## GaInB2As4 in P1
r2SCAN meta-GGA results
maximum first-shell bond length around indium: 2.546 Å

## In3Al2P5 in R3m
DFT (PBEsol) results
heat of formation: -0.33 eV atom⁻¹